Calculated properties

PBE run on B2 CsCl finished: effective mass of electrons = 0.36 m_e
r2SCAN run on SnGeSiO6 in P2 (remark: doubtful: it includes the strain energy of another functional's geometry) finished: formation energy = -2.03 eV per atom
r2SCAN run on PdNiAg2 in Pmmm, +0.8% biaxial strain in the (010) plane finished: largest local magnetic moment (spin contribution) = 0.845 μ_B
PBEsol run on Mg2HgO3 in P-3m1 finished: effective mass of electrons = 0.21 m_e
PBE run on Heusler Ni2MnGe in Fm-3m finished: mean atomic volume = 12.3 Å³/atom
r2SCAN+rVV10 run on AlB5Sb6 in Amm2 (remark: doubtful: it includes the strain energy of another functional's geometry) finished: formation energy = 0.85 eV per atom
PET-MAD-S 1.6 (machine-learned potential) run on rutile TaO2 in P42/mnm, -0.5% biaxial strain in the (001) plane finished: strain energy = 0.655 meV atom⁻¹, average of the two in-plane principal stresses (tension taken as positive) = -1.748 GPa
PBE0@PBE run on MgHgZnS3 in P3m1 finished: calculated Eg = 2.64 eV